Crystal	Space group	Method	net magnetic moment μ [Bohr magnetons per atom]
orthorhombic VPd5	Cmmm, no. 65	optPBE-vdW	0.15